Task: estimate the r2SCAN result for an ultrathin sheet of MnC2O6 (space group R-3) (4 layers).
Answer: ionization energy 8.08 eV

Q: What does MACE-MPA-0 (machine-learned potential) give for Cd6SO5 (space group R3)?
A: The bulk modulus K is 80 GPa.

Task: estimate the PBEsol result for a (100) film of Ti2NbC (about 10 Å thick (on the ordered crystal's own axes), with Hf for the outermost Ti).
Answer: density of states N(E) averaged over approximately E_F ± 0.2 eV 0.938 states/eV per atom

Task: estimate the r2SCAN result for a neutral vanadium monovacancy in V6IrGa (space group Pm-3) (32-atom cell, from the pure elements).
Answer: ΔE_f 2.85 eV

Q: What does r2SCAN give for Au2Bi3(0001) surface (space group P63/mmc) (20.0 Å film)?
A: The mean NN distance is 2.950 Å, the geometric slab thickness excluding atomic radii is 18.34 Å and the shortest interatomic contact is 2.851 Å.

Q: What does r2SCAN give for TaTi5O12 (space group C2/m)?
A: The density of states N(E) averaged over approximately E_F ± 0.4 eV is 0.476 states/eV per atom.

Task: estimate the MACE-MPA-0 (machine-learned potential) result for a neutral Cr vacancy in V6CrGe (space group Pm-3) (32-atom cell, from the pure elements).
Answer: ΔE_f 2.50 eV

Q: What does BEEF-vdW give for SrIr (space group Pnma)?
A: The E_form is -0.29 eV/atom.